Computed values

crystal & theory & remark & result \\
\hline
gas-phase reaction CH3CH(CH3)NC(CH3)NC(CH3)CH3 → CH3C(CH3)NC(CH3)NH + CH3CHCH2 & PBE0-D3(BJ) & the same calculation in ωB97M-V missed its lab check on main-group barriers & activation enthalpy at 298 K (one step) 258.1 kJ/mol; activation entropy at 298 K and 1 bar (one step) -5 J/(mol K) \\
gas-phase reaction IrI3 + NH3 → IrI2(NH2) + HI & r2SCAN-D4//PBE0-D3(BJ) & not checked against measurements; the saddle lies below the separated products; a ground state's spin is unsure; the products need a change of spin; the barrier from the reactants' complex may be much higher & activation enthalpy at 298 K (one step, from separated reactants) 51.1 kJ/mol \\